Simulation summary

| Formula | Space group | Theory | Density [g/cm³] | Energy above competing phases [meV/atom] | Cohesive energy [eV/atom] | States at Fermi level [per eV per atom] |
|---|---|---|---|---|---|---|
| PbRhSr | Pnma, no. 62 | r2SCAN | 8.85 | 46 | 3.83 | 0.66 |